r²SCAN run on Ca3InO2 (space group P63/mmc) finished: principal plasma energy ratio ħω_p,mid/ħω_p,max = 1, planar-surface α_s = 51 %, luminous transmittance in daylight (10 nm film) = 66 %, Q_LSP (−ε′/ε″) at 633 nm = 0.06, reflectance at 633 nm = 49 %, reflectance contrast between polarisations at 633 nm = 29 points
HSEsol run on HgGa2P3H3Te (space group Cmc2_1) (remark: without LO-TO splitting) finished: ω_max(Γ) = 2415 cm^-1
GGA-PBEsol run on Rb6ZnTl6Ge6 (rubidium zinc thallium germanide) (space group R-3), (01-12)-oriented surface (remark: perhaps lowered by a distortion) finished: surface energy σ = 0.22 J m-2
r2SCAN+rVV10 run on MnAlSi (space group Fdd2) finished: bulk modulus = 123 GPa
r²SCAN run on BaCaHg4 (space group P6/mmm), (20-23) surface finished: WF = 2.94 eV
HSE06, of the electrons alone, at long wavelengths run on SrLaZrTaO4N2 (space group Pc) finished: optical anisotropy Δn = 0.100, refractive index n = 2.366
r²SCAN run on NaPd3Hg4Tl intermetallic (space group P6/mmm), (10-10)-oriented surface finished: surface energy σ = 0.63 J m-2
HSE run on Zn2GeCl6 (space group Pna2_1) finished: calculated E_gap = 5.23 eV
HSE run on Na2Si2O5 (sodium disilicate) (space group P2_1/c) finished: calculated minimum direct band gap = 6.42 eV
r2SCAN+rVV10 run on PbSe3 (lead selenide) (space group P2_1/m) finished: magnetization M = 0.00 μ_B/atom
r²SCAN run on Ga2SiAs (space group P-4m2) finished: shear modulus of elasticity = 27 GPa, Young's modulus = 72 GPa
strained cells' stresses (r2SCAN+rVV10) run on MgCdSb4 (magnesium cadmium antimonide) (space group C222_1) finished: longitudinal modulus M passed to AMSET = 63 GPa